Simulation summary

| compound | symmetry | expt. | method | result |
|---|---|---|---|---|
| Mg2ZnP2 | P3m1, trigonal | - | r2SCAN meta-GGA | no 3.024; refractive index for light polarized along the c axis 3.097 |
| orthorhombic Cu2ZnSiS4 | - | - | r2SCAN meta-GGA | refractive index na (E ∥ a) 2.538; refractive index for light polarized along the b axis 2.592; refractive index for light polarized along the c axis 2.634 |
| HgP2 | R3m | - | r²SCAN and r²SCAN+rVV10 | no 4.434; refractive index for light polarized along the c axis 3.322 |
| BaBPO5 | P3121, trigonal | - | r2SCAN meta-GGA | no 1.653; refractive index for light polarized along the c axis 1.682 |
| GaAl2As3 | Cc, monoclinic | - | r2SCAN meta-GGA | refractive index for light polarized along the b axis 3.024; refractive index n for polarisation along θ = 74° from z, φ = 180° from x 3.024; refractive index n for polarisation along θ = 16° from z, φ = 0° from x 3.026 |
| SnGeO4 | I41md, tetragonal | - | r2SCAN meta-GGA | no 2.005; refractive index for light polarized along the c axis 2.088 |
| Cd3SeS2 | Fdd2, orthorhombic | - | r²SCAN and r²SCAN+rVV10 | refractive index na (E ∥ a) 2.415; refractive index for light polarized along the b axis 2.412; refractive index for light polarized along the c axis 2.416 |
| GaPSe3S | P1, triclinic | - | r²SCAN and r²SCAN+rVV10 | refractive index n for polarisation along θ = 71° from z, φ = −100° from x 2.474; refractive index n for polarisation along θ = 83° from z, φ = −7° from x 2.514; refractive index n for polarisation along θ = 20° from z, φ = 104° from x 2.571 |
| Cu4ZrSe4 | I-42m | - | r2SCAN meta-GGA | no 2.933; refractive index for light polarized along the c axis 2.947 |
| C2H6N4O4PRb | Fdd2 | - | r²SCAN and r²SCAN+rVV10 | refractive index na (E ∥ a) 1.591; refractive index for light polarized along the b axis 1.657; refractive index for light polarized along the c axis 1.537 |
| YBi2ScO6 | R3 | - | r2SCAN meta-GGA | no 2.291; refractive index for light polarized along the c axis 2.238 |
| Mg2InSbO6 | R3 | - | r2SCAN meta-GGA | no 1.928; refractive index for light polarized along the c axis 1.921 |
| α-TeO2 | P41212 | refractive index = 2.274 (paratellurite, single crystal, at 589.3 nm, in the basal plane), refractive index = 2.43 (paratellurite, single crystal, at 589.3 nm, along c) | r2SCAN meta-GGA | no 2.191; refractive index for light polarized along the c axis 2.332 |
| MgZnSe2 | I-42d, tetragonal | - | r²SCAN and r²SCAN+rVV10 | no 2.270; refractive index for light polarized along the c axis 2.286 |
| chalcopyrite-type CuPN2 | - | - | r2SCAN meta-GGA | no 2.474; refractive index for light polarized along the c axis 2.445 |
| AgNO3 | R3m, rhombohedral | AgNO3 (Pbca): refractive index = 1.729 (at 589 nm), refractive index = 1.744 (293 K) | r2SCAN meta-GGA | no 1.919; refractive index for light polarized along the c axis 1.588 |